r2SCAN run on orthorhombic BeCaSe2 (space group Fdd2) finished: B_0 = 53 GPa
Boltzmann equation in r2SCAN, with Al's mass set to 69.7 run on rhombohedral AlSc3O6 (space group R-3), temperature: 300, grain: 20, mass of: Al, mass: 69.7 finished: κ_l,avg (300 K, BTE, r2SCAN, mass of one element modified) = 15.23 W/mK, maximum directional κ_L at room temperature from the r2SCAN phonon Boltzmann transport equation with one element's mass modified = 15.72 W/mK, r2SCAN BTE phonon thermal conductivity κ_ph in the direction of poorest heat conduction at room temperature, with one element assigned a different mass = 14.25 W/mK, lattice thermal conductivity anisotropy κ_max/κ_min at room temperature with one element's mass changed (BTE, r2SCAN) = 1.10, r2SCAN BTE isotope-pure κ_ph at room temperature, averaged over directions, with one element assigned a different mass = 15.24 W/mK, average frequency-normalised phonon broadening at room temperature from Boltzmann transport in r2SCAN with a modified mass for one element = 1.32 %